Simulation summary

We ran r2SCAN on VFeRh4Zn2 in P4/mmm and found that its (ρλ)_max (worst transport axis) is 48.0 ×10⁻¹⁶ Ω m² and its spin polarization of the current is 76 %.